## fluorinated α-Al2O3(1-102), with 8.2 terminal F and 8.2 bridging F per nm², surface Al atom (bonded to 3 F and 3 O; 1.6 Å below the surface's top heavy atom; one of 10 alike)
r2SCAN ΔSCF on r2SCAN+rVV10 geometries results
remark: its lab check passed, but had no case like this; the surface is metastable, as it has a lower form
Al 2p3/2 chemical shift referenced to the substrate's own Al 2p3/2 line: 0.19 eV
initial-state contribution to the Al 2p3/2 core-level shift relative to the substrate peak: -0.37 eV
Al 2p3/2 final-state shift vs. the substrate line: 0.56 eV